r2SCAN+D3(BJ) gives C15H7Cl2N4O2 (P21/c) a lowest optical phonon at the zone centre (negative if imaginary) of 25.34 cm⁻¹.

MACE-MPA-0 (machine-learned potential) predicts that ScZrNO$_{2}$ (I2$_{1}$2$_{1}$2$_{1}$) has a lowest optical phonon at the zone centre (negative if imaginary) of -153.4 cm⁻¹.